According to r²SCAN+rVV10, TiSn2S6 (P-31m) has a ΔH$_f$ of -0.84 eV per atom.

According to HSE06, KAgCl$_3$ (R-3c, No. 167) (biaxial ε$_∥$ = -1.6%, (0001) plane) has a calculated band gap E$_g$ of 0.00 eV.

At the PBEsol+DMFT level, TiWCo$_5$RuAl$_4$ (Pmmm, No. 47) shows a calculated band gap E$_g$ of 0.00 eV.

According to PBEsol, KHCl$_2$ (R-3m, No. 166) has a lowest optical phonon frequency at Γ (imaginary shown as negative) of 84.46 1/cm, a mean clamped-ion dielectric constant of 2.152, a long-wavelength index of refraction (isotropic average) of 1.467 and a double refraction (n$_e$ − n$_o$) of 0.190.

According to HSE06, Si3GeC2 (Cmc21) has a longest C–X distance (X = first-shell neighbor) of 1.943 Å.

At the vdW-DF3-opt2 level, Pd$_7$Al$_3$ (C2/m, No. 12) (biaxial ε$_∥$ = -2.4%, (010) plane) shows a calculated band gap E$_g$ of 0.00 eV.

At the HSE06 level, Si$_3$GeC$_4$ (Amm2, No. 38) shows a calculated smallest direct gap of 3.564 eV.

According to HSE06, Ru$_3$RhPt$_2$ (P3m1, No. 156) has a ΔH$_f$ of 0.00 eV per atom.

According to LDA, AuS$_2$Cl (C222$_1$, No. 20) (+1% axial strain in the [100] direction) has a calculated band gap E$_g$ of 0.93 eV.

According to PBEsol, Ca$_2$LaInSi (I4mm, No. 107) (biaxial ε$_∥$ = -1%, (001) plane) has a DOS within ~0.2 eV of E$_F$ of 1.000 states/eV per atom, a strain energy E$_s$ of 1.452 meV atom⁻¹ and a mean biaxial stress (tension positive) of -0.807 GPa.

According to PET-OMAD-S (machine-learned potential), V$_4$AlB$_5$ (Amm2, No. 38) (pressurized to 1.5 GPa) has a V/N of 9.3 Å^3/atom.

According to LDA, ZrTa2Fe3 (P4/mmm) (spins alternating (100) planes) has a DOS within ~0.4 eV of E$_F$ of 1.050 states/eV per atom and a maximum spin magnetic moment on a single atom of 0.722 Bohr magnetons.